First-principles data

diamond cubic Si (Fd-3m), substitutional boron dopant complexed with a substitutional gold dopant, charge 0, spin 1, about C1 symmetry, nucleus: Si with 3 Si at 2.34 to 2.37 Å and 1 Au at 2.49 Å, 4.07 Å from the atom with the most spin by r²SCAN on HSE06 geometries (remark: the ground state is unsure) → site spin magnetisation (Voronoi-cell integration) 0.240 electrons
4H-SiC, oxygen at an interstitial site complexed with a vacant silicon site, 4H polytype, charge +1, spin 1/2, on the hexagonal site of Si, about Cs symmetry, nucleus: Si with 4 C at 1.84 to 1.89 Å, 1.84 Å from the atom with the most spin, mean of 3 alike by HSE (remark: a lower, rearranged state exists) → site spin magnetisation (Voronoi-cell integration) 0.011 electrons, integrated s spin density inside the atomic PAW sphere -0.004 electrons, N_p↑ − N_p↓ in the atom's PAW sphere -0.009 electrons, d-orbital spin population in the atom's PAW sphere 0.012 electrons
alpha-quartz SiO2 (P3221), substitutional aluminum on the silicon site complexed with substitutional aluminum on the silicon site, charge -1, spin 1/2, about C1 symmetry, nucleus: Si with 4 O at 1.58 to 1.62 Å, 3.47 Å from the atom with the most spin by PBEsol on HSE06 geometries → site spin magnetisation (Voronoi-cell integration) 0.000 electrons
m-HfO2, substitutional nitrogen on the oxygen site complexed with substitutional nitrogen on the oxygen site, charge +3, spin 1/2, on the O site with 3 Hf at a mean 2.08 Å and the O site with 3 Hf at a mean 2.08 Å, about C1 symmetry, nucleus: Hf with 6 O at 2.03 to 2.23 Å and 1 N at 2.46 Å, 2.46 Å from the atom with the most spin by DD-PBE0 on HSE06 geometries → site spin magnetisation (Voronoi-cell integration) 0.020 electrons
β-Si3N4 (P63/m), nitrogen-on-silicon antisite defect, charge -2, spin 1/2, about C1 symmetry, nucleus: Si with 4 N at 1.71 to 1.74 Å, 2.52 Å from the atom with the most spin by r²SCAN on HSE06 geometries → site spin magnetisation (Voronoi-cell integration) 0.019 electrons
rutile SnO2 (P42/mnm), substitutional carbon on the oxygen site, charge -1, spin 1/2, about C2v symmetry, nucleus: Sn with 5 O at 2.06 to 2.12 Å and 1 C at 2.08 Å, 2.08 Å from the atom with the most spin, mean of 3 alike by PBEsol on HSE06 geometries → site spin magnetisation (Voronoi-cell integration) 0.003 electrons
Si2N2O (Cmc21), hydrogen at an interstitial site complexed with a vacant nitrogen site, charge -1, spin 1/2, about C1 symmetry, nucleus: Si with 1 O at 1.65 Å, 2 N at 1.75 to 1.77 Å and 1 Si at 2.52 Å, 3.11 Å from the atom with the most spin by PBEsol on HSE06 geometries (remark: this charge is never the stable one) → site spin magnetisation (Voronoi-cell integration) 0.141 electrons